First-principles data

crystal, space group, method, lowest q = 0 optical phonon frequency ν_opt (minus sign if imaginary) [1/cm]
Pt10InPb, Pmmm, PET-MAD-S 1.6 (machine-learned potential), 36.09